Simulation summary

According to r2SCAN + SOC, AuInTe2 (space group Pccm) has a magnitude of the valence-band spin splitting of 0.00 meV, a valence-band spin-splitting constant of 0.00 eV Å, a spin splitting ΔCB of 0.00 meV and a k-linear conduction-band spin-splitting coefficient of 0.00 eV Å.
At the r2SCAN+rVV10 shifted to the HSE06 gap level, In2AlSbSe6 (space group C2/c) shows a calculated optical absorption onset relative to Eg of 0.35 eV, a direct absorption onset at α = 10 μm⁻¹ of 2.61 eV, a direct absorption coefficient at 589 nm of 0.058 per μm and a theoretical maximum power conversion efficiency of a 0.5 μm thick solar cell from direct absorption of 14.8 %.